Computed values

Crystal & Space group & System & Theory & Shear modulus μ [GPa] & Young's modulus [GPa] \\
\hline
hexagonal LuCuSi & P-6m2 & - & DFT-r2SCAN & 62 & 154 \\
orthorhombic VWN2 & Pbcm & - & DFT-r2SCAN & 187 & 462 \\
rhombohedral Al3AsO6 & R-3 & - & r2SCAN+rVV10 & 51 & 125 \\
hexagonal LuNi5 & P6/mmm & - & DFT-r2SCAN & 83.6 & 216 \\
RhPb & P63/mmc & - & DFT-r2SCAN & 41 & 110 \\
orthorhombic Hf3Fe4Si4 & Immm & - & DFT-PBE & 99 & 247 \\
tetragonal LaIr3PtBe4 & P4/nmm & - & DFT-r2SCAN & 56 & 150 \\
Hf2Si2AsSe & P4/nmm & no spin & DFT-r2SCAN & 78 & 192 \\
orthorhombic W2Co2NiSi & Cmcm & - & DFT-r2SCAN & 148 & 375 \\
cubic CsHgCl3 & Pm-3m & - & r2SCAN+rVV10 & 14 & 38 \\
hexagonal Zr6FeAl2 & P-62m & no spin & DFT-r2SCAN & 50.7 & 131 \\
orthorhombic ZrRh & Cmcm & - & DFT-r2SCAN & 33 & 92 \\
tetragonal LuNiBe2Si & I4mm & - & DFT-r2SCAN & 62.6 & 160 \\
cubic PbIr2S4 & Fd-3m & - & DFT-r2SCAN & 17 & 48 \\
D022 hafnium trialuminide & - & - & DFT-r2SCAN & 94 & 221 \\
RbH2PO4 & P21 & - & DFT-r2SCAN & 11 & 28 \\
Rb2CuSb & Cmcm & - & r2SCAN+rVV10 & 7 & 19 \\
cubic LiIr2Sn & Fm-3m & - & DFT-r2SCAN & 90 & 235 \\
rhombohedral ScAlB2 & R3m & - & DFT-r2SCAN & 112 & 265 \\
Mn2B & I4/mcm & no spin & DFT-PBE & 178 & 451 \\
tetragonal CeIrCuGe2 & P4/nmm & - & DFT-PBE & 39.9 & 108 \\
MnP-type ruthenium monophosphide & - & - & DFT-r2SCAN & 101 & 260 \\
tetragonal MgNi2Be & P4/mmm & - & DFT-r2SCAN & 75 & 190 \\
zinc blende germanium carbide & - & - & DFT-r2SCAN & 162 & 378 \\